Computed values

crystal & space group & system & functional & remark & result & expt. \\
\hline
As2V3 & P4/m, no. 83 & - & DFT (r2SCAN) & doubtful & unit-cell edge length a 9.533 Å; cell parameter along the c axis 3.317 Å & a = 9.413, c = 3.336 Å (single crystal, X-ray diffraction) \\
K2AuBr5 & C2/m & - & mBEEF & doubtful & electron band mass 0.36 m_e & - \\
YRh2Sn & I4/mmm & - & r²SCAN+SOC & - & density of electronic states g(E) within roughly 0.4 eV on either side of the Fermi level 0.432 states/eV per atom & - \\
Hf2RuZn & P4/mmm, no. 123 & - & PET-MAD-S 1.6 (machine-learned potential) & without LO-TO splitting & top zone-centre optical mode 173 1/cm & - \\
stannite Cu2HgSiTe4 & I-42m & Zn substituting for Cu, 1 in 8 & DFT (r2SCAN) & - & unit-cell edge length a 6.232 Å; cell parameter along the c axis 11.72 Å; average distance from the impurity site to the 4 nearest atoms 2.666 Å; ΔV/V (per-atom volumes) 1.601 % & - \\
LiLuS2 & R-3m, no. 166 & V_S× center, 28-atom host supercell & SOGGA11 & - & computed largest gap near E_F 1.916 eV; computed HOMO-LUMO gap 0.178 eV & - \\
Al2GeSe & I-42d, no. 122 & (110) surface, d_slab = 8.1 Å & r²SCAN+rVV10 & - & E_vac − E_CBM 4.17 eV & - \\
MoReS6Ta & - & Mo_S× center (next to 1 Re and 2 Ta) in a sheet, 27-atom cell, chemical potentials of the pure elements & DFT (LDA) & doubtful: it includes the strain energy of another functional's geometry & formation energy E_f 6.29 eV & - \\
Ga6NP5 & C222, no. 21 & P_i× center, 24-atom cell, chemical potentials of the pure elements & hybrid DFT (HSE06) & doubtful: it includes the strain energy of another functional's geometry & formation energy E_f 2.74 eV & - \\
VS3 & P-1 & - & rev-vdW-DF2 & - & theoretical density 3.547 g/cm³; nearest-neighbor distance averaged over all atoms 2.180 Å; unit-cell edge length a 4.846 Å; b-axis lattice constant 6.468 Å; cell parameter along the c axis 8.853 Å; mean separation ⟨d⟩ between vanadium and its 8 closest neighbors 2.459 Å & - \\
Si15Sn & P3m1, no. 156 & V_Si× center (site 2 of 15), supercell size: 64 atoms, chemical potential limit: Sn-rich & DFT (r2SCAN) & - & formation energy E_f 0.93 eV & - \\
1T-Te2Zr & P-3m1, no. 164 & Lu_Zr center, 1 of 9 replaced & r²SCAN+D3(BJ) & - & unit-cell edge length a 4.013 Å; cell parameter along the c axis 6.675 Å; average distance from the impurity site to the 6 nearest atoms 2.970 Å; ΔV/V (per-atom volumes) 1.052 % & - \\
TiNbMnRu & F-43m & (110) surface, 8.6 Å film & hybrid DFT (HSE06) & doubtful: it includes the strain energy of another functional's geometry & E_surf 3.12 J m⁻² & - \\
AuGaSe2 & P42/m, no. 84 & Au_Se× center, 32-atom cell, chemical potentials of the pure elements & DFT (r2SCAN) & - & formation energy E_f 2.56 eV & - \\
GaLa5Te8 & I-4, no. 82 & V_La× center (site 2 of 2), 28-atom host supercell & hybrid DFT (HSE06) & - & computed HOMO-LUMO gap 0.000 eV & - \\
B5P2AsSb2 & R3m & (11-20) surface, 6.9 Å film & MS0 & - & ionization potential (IP) 5.35 eV & - \\